Calculated properties

According to HSE06+D3(BJ), a Nb-on-Zr substitution (next to 4 S and 2 Se) in SSeZr in Pm (1 in 8) (remark: doubtful) has a ΔE_sub of 2.46 eV.

At the LDA level, a Sn-on-In substitution in ordered CdIn1.5Al0.5O4 in R-3m (1 in 6) (remark: doubtful: it includes the strain energy of another functional's geometry) shows a ΔE_sub of 0.06 eV.

According to PBEsol, a Sb-on-Cu substitution in strontium copper oxide SrCu3O4 in Pm-3n (1 in 12) has a ΔE_sub of -0.64 eV.

At the r²SCAN-L level, an As-on-Ge substitution in gold copper germanide Au3Cu2Ge in P4/mmm (1 in 4) (remark: doubtful: it includes the strain energy of another functional's geometry) shows a ΔE_sub of 0.16 eV.

According to SevenNet-0 (machine-learned potential), a Ni-on-Au substitution in Cr-Pt-Au compound CrPt6Au in P4/mmm (1 in 4) has a ΔE_sub of -0.17 eV.

According to PBEsol, Al substituting for Ge in Mg2Rh5B2Ge in P4/mbm (1 in 4) has a ΔE_sub of -0.69 eV.

According to BEEF-vdW, an O-on-N substitution (site 1 of 5) in ordered Hf0.75Ti0.25N in C2/m (1 in 24) (remark: doubtful: it includes the strain energy of another functional's geometry) has a ΔE_sub of -1.36 eV.

At the HSE06 level, Pb substituting for Ga (site 3 of 5) in Rh3Ga5 in P-1 (1 in 20) shows a ΔE_sub of 2.05 eV.

At the r²SCAN-L level, Hf substituting for Lu in Lu3Au3Sb4 in I-43d (1 in 12) (remark: doubtful: it includes the strain energy of another functional's geometry) shows a ΔE_sub of 1.99 eV.

At the rMS-RPBEl level, a Bi-on-Sn substitution in a sheet of S4SnTe (1 in 12) (remark: doubtful: it includes the strain energy of another functional's geometry) shows a ΔE_sub of 0.98 eV.

According to PET-OMat-S (machine-learned potential), a S-on-N substitution in CMnN2 in R-3m (1 in 16) has a ΔE_sub of 2.06 eV.

At the rVV10 level, a Cr-on-Mo substitution (site 1 of 3) in Mo3S7SnTe in P3m1 (1 in 9) shows a ΔE_sub of 1.01 eV.

According to PET-OMAD-S (machine-learned potential), a Cl-on-Se substitution in silver indium selenide AgInSe2 in R-3m (1 in 26) has a ΔE_sub of -0.76 eV.

According to HSE06+D3(BJ), Sb substituting for Sn in HfSnS4 in C2/m (1 in 6) (remark: doubtful: it includes the strain energy of another functional's geometry) has a ΔE_sub of 0.92 eV.

According to LDA, a Si-on-Ga substitution (site 1 of 2) in indium gallium arsenide In2GaAs3 in R3 (1 in 4) (remark: doubtful: it includes the strain energy of another functional's geometry) has a ΔE_sub of 1.17 eV.

According to PBEsol, a Sn-on-Sc substitution (site 2 of 2) in scandium sulfide Sc2S3 in Fddd (1 in 16) has a ΔE_sub of 4.47 eV.

According to PBEsol, In substituting for Ga (4-fold site) in BaAu2Ga2 in P4/nmm (1 in 16) has a ΔE_sub of 0.13 eV.

At the PBEsol level, a Ga-on-Zn substitution in Ba-Sr-Ag-Zn compound Ba3Sr3AgZn2 in P31m (1 in 6) shows a ΔE_sub of -0.53 eV.

At the r²SCAN+D3(BJ)-ATM+SOC level, Ge substituting for Al in Sc9ZrAl2 in P4/mmm (1 in 4) shows a ΔE_sub of -0.64 eV.

According to r²SCAN+D3(BJ)-ATM, an As-on-S substitution (site 6 of 7) in magnesium cadmium zinc sulfide MgCd2Zn4S7 in Cm (1 in 14) has a ΔE_sub of 2.95 eV.

At the SevenNet-0 (machine-learned potential) level, a Ni-on-Au substitution in Ti-Au compound TiAu4 in C2/m (1 in 24) shows a ΔE_sub of 0.09 eV.

At the r²SCAN level, a Pb-on-Bi substitution in palladium gold bismuth antimonide Pd3AuBi2Sb6 in R-3 (1 in 8) shows a ΔE_sub of 0.06 eV.

According to r²SCAN, a Pd-on-Au substitution (site 1 of 3) in Pt-Au compound PtAu3 in Pmm2 (1 in 24) has a ΔE_sub of -0.30 eV.

At the r²SCAN level, a Ga-on-Si substitution (site 1 of 4) in C3Si2Ti in Cm (1 in 16) shows a ΔE_sub of 2.31 eV.

According to r²SCAN+SOC, a Ta-on-Sc substitution in scandium titanium rhodium boride Sc2TiRh5B2 in P4/mbm (1 in 8) (remark: doubtful: it includes the strain energy of another functional's geometry) has a ΔE_sub of 1.88 eV.

According to HSE06, a Ge-on-Al substitution in cobalt aluminum sulfide CoAl2S4 in I41/amd (1 in 8) (remark: not the ground state; doubtful: it includes the strain energy of another functional's geometry) has a ΔE_sub of 3.10 eV.

At the r²SCAN+SOC level, an Al-on-Si substitution (site 3 of 3) in ordered Ge2.5Si1.5C3 in Cm (1 in 9) (remark: doubtful: it includes the strain energy of another functional's geometry) shows a ΔE_sub of -0.04 eV.

According to HSE06, Mo substituting for Ru in B2 VRu in Pm-3m (1 in 16) has a ΔE_sub of -1.24 eV.

At the HSE06 level, a Sc-on-In substitution in B1 InP (1 in 16) (remark: doubtful: it includes the strain energy of another functional's geometry) shows a ΔE_sub of -2.62 eV.

According to LDA, a Zn-on-Al substitution (next to 2 Ir and 6 Rh) in Ir-Rh-Al compound IrRh5Al6 in C2/m (1 in 18) (remark: doubtful: it includes the strain energy of another functional's geometry) has a ΔE_sub of 0.81 eV.

According to PBEsol, Ru substituting for In in InTe in Fm-3m (1 in 16) has a ΔE_sub of 0.72 eV.

At the PBEsol level, a Rb-on-Ba substitution in Ba-In-Ga compound BaIn4Ga3 in P4/mmm (1 in 4) shows a ΔE_sub of 1.35 eV.